* Rb3NdTm2O6 [C2/m]: r2SCAN VB1–VB2 splitting 0.00 eV